DFT results

Compound & Symmetry & System & Theory & Remark & Principal ²⁷Al hyperfine value (smallest in size) [MHz] & Principal ²⁷Al hyperfine value (middle in size) [MHz] & Principal ²⁷Al hyperfine value (largest in size) [MHz] \\
\hline
wurtzite aluminum nitride & P63mc & B_Al–Ca_Al center, charge +1, spin 1, about C1 symmetry, nucleus: Al with 4 N at 1.86 to 1.91 Å, 4.52 Å from the atom with the most spin & HSE06 hybrid DFT & the isotropic part lacks core polarization & -13.0 & -14.3 & -14.8 \\
corundum (alumina) & - & Cl_O–Y_Al center, charge +2, spin 1/2, about C1 symmetry, nucleus: Al with 6 O at 1.84 to 1.96 Å, 1.93 Å from the atom with the most spin & HSE06 hybrid DFT & the isotropic part lacks core polarization & -12.7 & -17.5 & -17.7 \\
cubic Y2O3 & Ia-3 & Al on Y's site next to Ge on Y's site, charge 0, spin 1/2, on the Y site with 6 O at a mean 2.28 Å and the Y site with 6 O at a mean 2.28 Å, about C1 symmetry, nucleus: Al with 4 O at 1.82 to 1.89 Å, part of the defect, 3.87 Å from the atom with the most spin & HSE06 hybrid DFT & this charge is never the stable one; the isotropic part lacks core polarization & 0.13 & -0.38 & 0.54 \\
C & Fd-3m & Al on C's site next to B on C's site, charge -1, spin 1/2, about C3v symmetry, nucleus: Al with 3 C at 1.78 Å and 1 B at 1.86 Å, part of the defect, 1.86 Å from the atom with the most spin & HSE06 hybrid DFT & the isotropic part lacks core polarization & 133 & 133 & 283 \\
quartz-type germanium dioxide & - & Al_Ge–V_O center, charge 0, spin 1/2, about C1 symmetry, nucleus: Al with 4 O at 1.69 to 1.97 Å, part of the defect, 4.35 Å from the atom with the most spin & HSE06 hybrid DFT & the isotropic part lacks core polarization & 0.37 & -0.53 & -0.55 \\
HfZrO4 & Pc & Al on Hf's site next to Ta on Hf's site, polar orthorhombic phase, Hf and Zr in alternate (001) planes, charge +1, spin 1/2, about C1 symmetry, nucleus: Al with 6 O at 1.91 to 1.98 Å, part of the defect, 1.95 Å from the atom with the most spin & HSE06 hybrid DFT & the isotropic part lacks core polarization & -24.6 & -27.2 & -27.6 \\
wurtzite GaN & P63mc & Al on Ga's site next to Ca on Ga's site, charge 0, spin 1/2, about C1 symmetry, nucleus: Al with 4 N at 1.84 to 1.91 Å, part of the defect, 5.34 Å from the atom with the most spin & HSE06 hybrid DFT & the isotropic part lacks core polarization & -0.03 & -0.45 & -0.46 \\
rutile titanium dioxide & P42/mnm & Al_Ti–H_i center, charge -1, spin 1/2, about C1 symmetry, nucleus: Al with 6 O at 1.87 to 1.97 Å, part of the defect, 3.49 Å from the atom with the most spin & HSE06 hybrid DFT & the isotropic part lacks core polarization & -0.19 & -0.23 & 0.83 \\